Calculated properties

Formula & Space group & Functional & Remark & Ce³⁺ 5d → 4f emission band position [eV] \\
\hline
La$_2$LuAlSi$_2$O$_{10}$ & P$\bar{1}$, #2 & r2SCAN+U ΔSCF, scaled to measurement & in a strongly distorted host & 3.52 \\